Computed values

IrNiSi in P4_2/mmc, no. 131 by PBEsol → lowest optical phonon at the zone centre (negative if imaginary) 128.9 cm⁻¹, resistivity from phonons at 300 K (in the basal plane) 5.615 μΩ cm, resistivity from phonons at 300 K (along c) 8.268 μΩ cm, electron-phonon coupling constant λ 0.201, electrons' mean free path at 300 K 17.66 nm